DFT results

Task: estimate the DFT (r2SCAN) result for the (112) face of PtBiO in #129.
Answer: surface energy γ 0.34 J/m^2